compound & space group & theory & remark & energy of mixing from BaZn2O3 and CaZn2O3 in the Immm structure [meV/atom] \\
\hline
Zn4CaBaO6 & C2/m, No. 12 & rigid-ion Morse (force field) & doubtful: the cell and its end members may not have kept one structure & 41.41 \\